amorphous In-Ga-Zn oxide (In:Ga:Zn = 3:1:2), Zn atom (neighbours O at 1.94, 2.01, 2.02 and 2.15 Å; nearest metal In at 3.02 Å; 2.1 Å from the defect) at an O vacancy (charge +1; the missing O was bonded to 1 In, 2 Ga and 1 Zn; nearest metals In at 1.8 Å, Ga at 2.1 Å, Zn at 2.1 Å, Ga at 2.2 Å and In at 3.8 Å) by DFT-r2SCAN (remark: a learned potential made the glass; it may ionize in a larger cell; this form is never the stable one in HSE06) => N_s↑ − N_s↓ in the atom's PAW sphere 0.003 electrons, spin-up minus spin-down p occupancy of the atom's PAW sphere 0.002 electrons, d contribution to the atomic spin moment inside the PAW sphere 0.003 electrons
polar o-Hf0.5Zr0.5O2 with 6.25% of the cations replaced by La and 1.56% of the O sites left vacant as compensation, zero external stress, random alloy modelled by one Hf15Zr15La2O63 SQS by DFT-r2SCAN (remark: not checked against measurements) => cell length a 5.298 Å, b-axis lattice constant 5.078 Å, c lattice parameter 5.124 Å
peroxide center from intrinsic hole trapping (q = +2) in amorphous indium-gallium-zinc oxide with a metal atom ratio of 2:1:2, in the few-Å vicinity of a VBM O atom, initially threefold coordinated (In 2.02 Å, In 2.08 Å, Zn 2.14 Å) by DD-PBE0 (remark: a learned potential made the glass; not checked against measurements, and a related check on crystals missed; a single hole may be bound too weakly; one site in one model; includes a lasting rearrangement of the glass) => effective correlation energy U_eff -0.92 eV
gas-phase reaction SnH3(OMe) → SnH4 + HCHO by r2SCAN-D4//PBE0-D3(BJ) (remark: not checked against measurements) => ΔH‡ (298 K), one step 212.3 kJ/mol
amorphous InGaZnO4 with a surface OH concentration of 6.9 per nm², reaction O-H* + Hf(NMe2)4 → O-Hf(NMe2)3* + HNMe2 (first ligand exchange), in-plane supercell area 1.16 nm² by transition-state theory on HSE06-D3(BJ)//r2SCAN+rVV10 (remark: r2SCAN+rVV10 missed its lab check on barriers; a barrierless path may exist; a higher saddle may lie on the way; a lower path may exist; a more strongly bound state lies off this path; one patch of a glass that a learned potential made) => base-10 logarithm of the rate constant (s⁻¹) at 100 °C, with the adsorbed state as the initial state 7.4, base-10 logarithm of the rate constant (s⁻¹) at 200 °C, with the adsorbed state as the initial state 8.5, base-10 logarithm of the rate constant (s⁻¹) at 300 °C, with the adsorbed state as the initial state 9.2, base-10 logarithm of the rate constant (s⁻¹) at 400 °C, with the adsorbed state as the initial state 9.7
gas-phase ion-pair formation e⁻ + EtCOMe → CH3C(O)CH2⁺ (rearranged) + CH3⁻ + e⁻, parent molecule: 2-butanone by PBE0-D3(BJ)//ωB97X-D3(BJ) (remark: not checked against measurements) => thermochemical threshold E_th(0 K) 10.43 eV
oxidation by aqueous H2O2 of the Si–Si bond in silicon modeled as a Si(OH)3–SiH3 cluster, extra explicit H2O: 2, etchant: 1 mol/L, reaction type: multistep oxidation by ωB97M-V/C-PCM//B3LYP-D4 (remark: this method missed its lab check) => largest free energy barrier at 25 °C measured from the reactants or any preceding minimum 91.8 kJ/mol, log10 of the per-bond transition state theory rate in s⁻¹ at 25 °C in 1 M etchant -3.3
gaseous HfCl3(O2CH), name: trichloro(formato)hafnium by ωB97M-V without VV10//ωB97X-D3(BJ) (remark: not checked against measurements) => orientationally averaged static electronic polarizability 14.1 Å^3
amorphous indium-gallium oxide (2:1 In:Ga), O atom (bonded to 3 In; 3.97 Å from the defect) at interstitial H (charge +1; as a hydroxyl; nearest metals Ga at 2.4 Å, In at 2.4 Å, Ga at 2.6 Å, Ga at 2.6 Å and In at 2.8 Å) by HSE06 on r2SCAN geometries (remark: such values missed their lab check; a learned potential made the glass; includes a lasting rearrangement of the glass) => C_Q (e²qQ/h) of ¹⁷O -3.83 MHz
gaseous RhF5⁻, doublet, anion of: rhodium pentafluoride by ωB97X-D3(BJ) => minimum center–ligand bond length r(Rh–F) 1.858 Å, longest Rh–F distance from the central atom to a ligand 1.884 Å, smallest F–Rh–F bond angle 90 degrees, widest F–Rh–F angle 174 degrees
short-circuited Ru(0001)/Hf0.5Zr0.5O2(111)/Ru(0001) capacitor with a polar Pca2_1 film, 8 cation planes thick, ordered alloy, hcp Ru strained to fit the film, abrupt single-domain model, polarization counted from cubic fluorite, at the interface that the polarization points away from by r2SCAN+rVV10 (remark: not checked against measurements) => 2D density of O(film)···Ru(electrode) close contacts 11.0 per nm², minimum distance between O in the film and Ru in the electrode 1.98 Å, average O(film)–Ru(electrode) bond length 2.18 Å, 2D density of Zr(film)···Ru(electrode) close contacts 17.7 per nm², minimum distance between Zr in the film and Ru in the electrode 2.96 Å, average Zr(film)–Ru(electrode) bond length 3.44 Å
Ge-doped polar orthorhombic Hf0.25Zr0.75O2 (Pca2₁) with Ge on 6.25% of cation sites, zero external stress, random alloy modelled by one Zr23Hf7Ge2O64 SQS by DFT-HSE06 (remark: not checked against measurements) => average ion-clamped dielectric constant ε_∞ 4.57
gas-phase reaction TaCl4(OtBu) → TaCl3(OtBu) + Cl by a collision-limit estimate on ωB97M(2)//PBE0-D3(BJ) (remark: not checked against measurements) => upper-bound log10 k(p→∞) at 200 °C, with k in s⁻¹ -24.4, upper-bound log10 k(p→∞) at 300 °C, with k in s⁻¹ -17.1, upper-bound log10 k(p→∞) at 400 °C, with k in s⁻¹ -11.9
Cl on O's site in amorphous In-Ga-Zn oxide (In:Ga:Zn = 1:3:2), at an O site originally bonded to Ga at 1.84 Å, Zn at 1.98 Å, Ga at 2.01 Å, Zn at 2.16 Å by DFT-HSE06 (remark: a learned potential made the glass; not checked against measurements; one site in one model; a lower form of another sort isn't counted) => ΔE_rxn of O vacancy filling (½Cl2 reference, charge 0 → +1, E_F = E_C, negative when favored) -0.59 eV, ΔE_rxn of O vacancy filling (½Cl2 reference, charge +2 → +1, E_F = E_C, negative when favored) -0.70 eV
monoclinic HfO2 (P21/c), Fe on Hf's site, charge +1, spin 5/2, about C1 symmetry, nucleus: O with 1 Fe at 2.05 Å and 3 Hf at 2.10 to 2.22 Å, 2.05 Å from the atom with the most spin by r2SCAN on HSE06 geometries (remark: in a test radical the isotropic part was over 25% off the all-electron value) => a_iso(¹⁷O) -14.9 MHz, b(¹⁷O) in A∥ = a + 2b -3.54 MHz
amorphous Si3N4 with 4.3 F and 4.3 NH per nm², reaction N-H* + Hf(NMe2)4 → N-Hf(NMe2)3* + HNMe2 (Hf(NMe2)4 = tetrakis(dimethylamido)hafnium), 1.16 nm² cell, gas at 10 Pa by transition-state theory on optB88-vdW//r2SCAN+rVV10 (remark: not checked against measurements; its edge-sharing tetrahedra may be unusually reactive; one patch of a glass that a learned potential made; the slab has a lower form; with estimated vibrations) => E_a,des of the gaseous product at 250 °C (Arrhenius) 0.85 eV, log10[k_des(product) (s⁻¹)] at 250 °C 9.4
the gas-phase dissociation TaCl4(dmp) → TaCl4 + dmp, dmp: 3-dimethylaminopropyl by ωB97M-V//ωB97X-D3(BJ) (remark: not checked against measurements) => BDE(0 K) 3.21 eV
adsorbed SiHN(CH3)2 on Sc–Si-terminated ScSi(010) (lattice constants ordered c < a < b) by r2SCAN+rVV10//rev-vdW-DF2 (remark: the same calculation in rev-vdW-DF2 missed its lab check; the program warned about an electronic state) => formation energy referenced to gas-phase CH4, NH3, SiH4 and H2 0.54 eV
polar o-Hf0.5Zr0.5O2 with 3.12% of the cations replaced by Cd and 1.56% of the O sites left vacant as compensation, unstressed, one Zr16Hf15CdO63 SQS, uniform polarization inversion, polar → tetragonal → reversed polar by HSE06 on r2SCAN+rVV10 geometries => theoretical band gap E_g (at the transition state) 5.12 eV
SiH3SiH2SiH2 adsorbed on Si-terminated C54-TiSi2(111) precovered with 8.8 Br per nm², 1.36 nm² cell by rev-vdW-DF2 (remark: this method missed its lab check on clean surfaces; the surface itself rearranges; the layer rearranges into a higher form than its reference, and a lower one may exist; the layer has a lower arrangement that the search missed; the search may have missed a lower arrangement of the layer; may include a further rebuilding of the surface; the layer is metastable) => formation energy relative to SiH4(g) and H2(g) 0.06 eV, E_ads − E_ads(clean surface), positive if weaker 0.86 eV
aqueous conversion of [HfCl2(OH)2(H2O)2] (distorted octahedral, singlet) to [HfCl2(OH)2(H2O)3] (capped octahedral, singlet), liquid water as the balancing species by LC-ωPBE-D3(BJ)/SMD//B3LYP-D4 with no outer waters (remark: not checked against measurements) => standard Gibbs energy change at 25 °C 33.6 kJ/mol
gaseous ZrCp, name: (cyclopentadienyl)zirconium by ωB97M-V without VV10//ωB97X-D3(BJ) (remark: a ground state's spin is unsure) => dipole moment μ 1.58 D
bare W(110) slab, reaction Ru(EtCp)2 → C14H17Ru* + H* (by C-H scission; Ru(EtCp)2 = bis(ethylcyclopentadienyl)ruthenium) at a full inhibitor layer of ethanol (bound by EtOH → C2H5O* + ½ H2; 6.7 per nm²), in-plane cell area 1.48 nm² by rev-vdW-DF2//r2SCAN+rVV10 (remark: not checked against measurements) => energy of the adsorbed products relative to the separated reactants 1.45 eV
H3O⁺-mediated hydrolysis of the Si–O bond of Si(CH3)3-OSi(CH3)3 in water, adduct-free direct pathway, 1 M etchant, 3 added explicit waters by PBE0-D3(BJ)/SMD//B3LYP-D4 (remark: this method missed its lab check; the change with temperature is unreliable; a structure keeps a stray imaginary mode; probably too high, as the hydronium must stay beside the bond) => log10 of the per-bond transition state theory rate in s⁻¹ at 80 °C in 1 M etchant -2.0, log10 of the per-bond transition state theory rate in s⁻¹ at 160 °C in 1 M etchant -0.7
gaseous Si(iPr)F2, name: difluoro(isopropyl)silicon by ωB97M-V without VV10//ωB97X-D3(BJ) (remark: not checked against measurements) => orientationally averaged static electronic polarizability 9.90 Å^3
gas-phase ion-pair formation e⁻ + HfCl(NMe2)3 → Hf(NMe2)3⁺ + Cl⁻ + e⁻ by B2GP-PLYP-D3(BJ)//ωB97X-D3(BJ) (remark: not checked against measurements) => thermochemical threshold E_th(0 K) 7.38 eV
orthorhombic Pca2_1 Hf0.5Zr0.5O2:Sc (6.25% of cation sites) with compensating vacancies on 1.56% and additional uncompensated vacancies on 1.56% of the O sites, zero stress, single Hf15Zr15Sc2O62 SQS, single domain, axis 1 ∥ long axis, axis 3 ∥ P (fluorite reference) by DFT-r2SCAN (remark: not checked against measurements) => e33 -1.35 C/m², e31 -1.61 C/m², e32 -1.51 C/m², e15 -0.26 C/m², e24 0.60 C/m²
the gas-phase dissociation i-C3F7I → CF3CFI + CF3, parent molecule: heptafluoro-2-iodopropane by B2GP-PLYP-D3(BJ)//ωB97X-D3(BJ) (remark: not checked against measurements) => BDE(0 K) 3.62 eV
ruthenium aluminide (RuAl) (Pm-3m), Au diffusion via vacancies, on the Ru sublattice, in a pair with one Ru vacancy by RPBE on r2SCAN geometries (remark: not checked against measurements; an upper bound; activation energies built on it missed their lab check) => migration barrier in all three dimensions 2.27 eV, peak energy of the highest impurity–vacancy exchange step, measured from the most strongly bound impurity–vacancy pair 1.79 eV
gaseous V(SH)2, name: bis(sulfanyl)vanadium by ωB97M-V//ωB97X-D3(BJ) => proportion of V 3d character in the extra electron's orbital in the optimised anion structure 76 %, proportion of V 4s character in the extra electron's orbital in the optimised anion structure 23 %, r_rms of the extra electron's orbital in the relaxed anion 1.5 Å
gaseous W(PF3)⁻, anion of: (trifluorophosphine)tungsten by ωB97M-V//ωB97X-D3(BJ) (remark: a ground state's spin is unsure) => spin multiplicity of the lowest electronic state 2
fluorite-type LuH2 (Fm-3m), r2SCAN structure by DFT-HSE06 => resistivity–mean free path product, constant-λ approximation 13.9 ×10⁻¹⁶ Ω m²